At the rev-vdW-DF2 level, the band of the bend of OH bonded to Si (one mode per cell) at the reacting site after the step O-H* + O-Si(nPr)Cl2* → (O)2Si(nPr)Cl* + HCl (earlier: Si(nPr)Cl3 binds at O-H and loses Cl as HCl) on a-SiO2 surface at a coverage of 4.1 OH/nm² (supercell cross-section 1.5 nm²) (remark: not checked against measurements; one small patch, and a learned potential made the glass; the product may have lower forms) shows a per-cell infrared absorption intensity for light polarized normal to the surface of 21 km/mol.